Simulation summary

film of AuGa2 on Si (001) by r2SCAN with HSE06 band edges (remark: this method failed its lab check) → n-type barrier height 0.78 eV, p-type barrier height 0.34 eV
film of YB2 on H-terminated diamond (001) by r2SCAN with HSE06 band edges (remark: this method failed its lab check) → n-type barrier height 4.17 eV, p-type barrier height 1.13 eV
cubic LaPd3 (111)/rhombohedral CaPtF6 (01-12) interface by r2SCAN+rVV10 with HSE06 band edges (remark: this method failed a lab check: a barrier's change between two metals on one substrate) → n-type barrier height 1.06 eV, p-type barrier height 3.59 eV
film of ZrN on InGaP2 (001) by r2SCAN with HSE06 band edges (remark: this method failed a lab check: a barrier's change between two contacts on one III–V crystal; this method failed a lab check: a barrier's change between two nitrides or other such compounds on Si or Ge) → n-type barrier height 0.71 eV, p-type barrier height 1.03 eV
film of Gd5Si3 on Si (111), with interfacial Mo by r2SCAN with HSE06 band edges (remark: this method failed its lab check; 4f levels left out) → n-type barrier height 0.28 eV, p-type barrier height 0.84 eV
GaN covered by amorphous Ge0.6Hf0.4O2 by r2SCAN with hybrid band edges (remark: a learned potential made the glass; this method failed a lab check: barrier for electrons) → CBO (Ge0.6Hf0.4O2 − GaN) 1.222 eV
film of IrGe on diamond (111) by r2SCAN with HSE06 band edges (remark: this method failed its lab check) → n-type barrier height 4.68 eV, p-type barrier height 0.61 eV
Ni (001) deposited on baddeleyite-structured ZrO2 (−111) by r2SCAN+rVV10 with HSE06 band edges → n-type barrier height 1.79 eV [expt.: Ni on ZrO2 (cubic): Schottky barrier for electrons 2.04 eV (single crystal, (001) face, yttria-stabilised, about 0.5 monolayer Al at interface, from gap 5.80 eV minus hole barrier, XPS)]
film of Ni2P on β-Ga2O3 (001) by r2SCAN with HSE06 band edges (remark: this method failed its lab check) → n-type barrier height 0.90 eV, p-type barrier height 3.29 eV
hexagonal Cr2AlC (0001)/rhombohedral InSe (0001) interface by r2SCAN+rVV10 with HSE06 band edges (remark: this method failed a lab check: a barrier's change between two metals on one substrate) → n-type barrier height 0.73 eV, p-type barrier height 0.39 eV
ML GaS/Bi (01-12) by r2SCAN+rVV10 with HSE06 band edges (remark: this method failed a lab check: a barrier's change between two contacts, against spectra) → n-type barrier height 0.617 eV, p-type barrier height 2.657 eV
film of Ca5Si3 on Si (001), with interfacial N by r2SCAN with HSE06 band edges (remark: this method failed its lab check) → n-type barrier height 0.76 eV, p-type barrier height 0.36 eV
film of Tm on GaSb (110) by r2SCAN with HSE06 band edges (remark: this method failed a lab check: a barrier's change between two contacts on one III–V crystal; this method failed a lab check: a barrier's change between two nitrides or other such compounds on Si or Ge; 4f levels left out) → n-type barrier height 0.20 eV, p-type barrier height 0.33 eV
Ru on c-BN(001) by r2SCAN with HSE06 band edges (remark: this method failed its lab check) → n-type barrier height 3.54 eV, p-type barrier height 2.24 eV
film of TaGe2 on InGaP2 (001) by r2SCAN with HSE06 band edges (remark: this method failed a lab check: a barrier's change between two contacts on one III–V crystal; this method failed a lab check: a barrier's change between two nitrides or other such compounds on Si or Ge) → n-type barrier height 0.88 eV, p-type barrier height 0.85 eV
ZrNi2Ga on Si(111) by r2SCAN with HSE06 band edges (remark: this method failed its lab check) → n-type barrier height 0.49 eV, p-type barrier height 0.63 eV
amorphous Zr0.8Hf0.2O2 on GaN by r2SCAN with hybrid band edges (remark: a learned potential made the glass; this method failed a lab check: barrier for electrons) → CBO (Zr0.8Hf0.2O2 − GaN) 1.224 eV
tetragonal FePd (001)/hexagonal GaN (11-20) interface by r2SCAN+rVV10 with HSE06 band edges (remark: this method failed a lab check: a barrier's change between two metals on one substrate) → n-type barrier height 0.84 eV, p-type barrier height 2.36 eV
CoSi2 on Si(111), with segregated Te by r2SCAN with HSE06 band edges (remark: this method failed its lab check) → n-type barrier height 0.17 eV, p-type barrier height 0.95 eV
Zr3Si2 on Si(111), with segregated Ir by r2SCAN with HSE06 band edges (remark: this method failed its lab check) → n-type barrier height 0.38 eV, p-type barrier height 0.74 eV
tetragonal TiAl (110)/orthorhombic PbZrO3 (100) interface by r2SCAN+rVV10 with HSE06 band edges (remark: this method failed a lab check: a barrier's change between two metals on one substrate) → n-type barrier height 1.66 eV, p-type barrier height 1.87 eV
(11-20)-oriented Sc3Si5 contact on (001)-oriented silicon, with tellurium substituted for silicon at the interface, at a coverage of 1.12 × 10¹⁴ atoms cm⁻² by HSE06 (remark: a lone dopant may differ; an idealized interface; the same calculation in r2SCAN failed its lab check) → Schottky barrier height for electrons 0.16 eV, hole barrier height 0.99 eV
Au2Ga on AlSb(001) by r2SCAN with HSE06 band edges (remark: this method failed its lab check) → n-type barrier height 1.12 eV, p-type barrier height 0.46 eV
Pd(111) on Li2SiO3(100) (lithium metasilicate structure) by r2SCAN+rVV10 with HSE06 band edges → n-type barrier height 3.99 eV